DFT results

Task: estimate the LDA (VWN) result for Janus SnSSe in P3m1.
Answer: average electron effective mass 0.30 m_0

Task: estimate the DFT (LDA) result for KLiNb2O6 in No. 155.
Answer: average electron effective mass 0.47 m_0

Task: estimate the DFT-PBEsol result for natisite-type GeLi2O5Ti (pressure: 10 GPa) (remark: doubtful).
Answer: average electron effective mass 1.47 m_0

Task: estimate the mBJ result for tetragonal O3PbTi in No. 99 (-2% (110) biaxial strain) (remark: doubtful).
Answer: average electron effective mass 1.00 m_0

Q: What does DFT (LDA) give for BaO6PbZr2 in No. 25 ([100] axis strained uniaxially by -2.4%)?
A: The average electron effective mass is 0.65 m_0.

Q: What does DFT-PBE give for GeMg2O4 in No. 164 (-1% (0001) biaxial strain)?
A: The average electron effective mass is 0.38 m_0.

Task: estimate the DFT-PBE result for Cd5S2Se4Sn in No. 156.
Answer: average electron effective mass 0.16 m_0

Q: What does DFT-PBE give for alpha-AgSbS2 in C2/c?
A: The average electron effective mass is 0.60 m_0.

Q: What does PBE+D3(BJ) give for ordered AlP0.5As0.5 in No. 160?
A: The average electron effective mass is 0.32 m_0.

Task: estimate the DFT-PBEsol result for brownmillerite Ba2In2O5 ([100] axis strained uniaxially by -0.75%).
Answer: average electron effective mass 0.25 m_0

Q: What does DFT (r2SCAN) give for AsO8PSc2 in No. 119 (+1.5% (001) biaxial strain, out-of-plane dimension fixed)?
A: The average electron effective mass is 0.90 m_0.

Task: estimate the DFT-PBE result for O4SiZr in No. 51.
Answer: average electron effective mass 0.99 m_0

Q: What does optB88-vdW give for HfGeSi4N8 in R3m (-2% biaxial strain in the (10-10) plane)?
A: The average electron effective mass is 0.37 m_0.

Q: What does r2SCAN+rVV10 give for BiNbO6Pb2 in No. 38?
A: The average electron effective mass is 0.56 m_0.

Q: What does DFT (LDA) give for GaAl2BN4 in P3m1?
A: The average electron effective mass is 0.33 m_0.

Q: What does DFT-PBEsol give for LaO6Sc2Y in No. 155?
A: The average electron effective mass is 0.79 m_0.

Task: estimate the DFT (LDA) result for Sr2PbSnF8 in P4mm (on the lattice of Ba2PbSnF8).
Answer: average electron effective mass 0.69 m_0

Q: What does DFT (LDA) give for CdGeMg2O4 in No. 99?
A: The average electron effective mass is 0.49 m_0.

Task: estimate the DFT (r2SCAN) result for KLuS2 in No. 166.
Answer: average electron effective mass 0.52 m_0

Q: What does DFT (r2SCAN) give for La2LuAlO6 in C2/m (+1.6% uniaxial strain along [001])?
A: The average electron effective mass is 1.10 m_0.

Q: What does revTPSS give for HfO9Sr3Zr2 in No. 123 ([001] axis strained uniaxially by +1%)?
A: The average electron effective mass is 0.50 m_0.

Task: estimate the optB88-vdW result for 8H-CSi ([11-20] axis strained uniaxially by +0.75%).
Answer: average electron effective mass 0.40 m_0
Experimentally, unstrained CSi (phase not stated) has an electron mass of 0.6 m_e.

Task: estimate the DFT (r2SCAN) result for AgSTeY in No. 25 (+2% (001) biaxial strain, out-of-plane dimension fixed) (remark: doubtful).
Answer: average electron effective mass 0.48 m_0

Task: estimate the DFT-PBEsol result for HgPb3Te4 in No. 160.
Answer: average electron effective mass 0.11 m_0